Ba6As2SeS (P21/c, no. 14) by r²SCAN+rVV10 -> S-site Vzz -1.16 ×10²¹ V/m², asymmetry parameter of the electric field gradient at S 0.83, size of the S NMR quadrupolar coupling CQ 1.94 MHz, max. NQR freq. (S) 1.08 MHz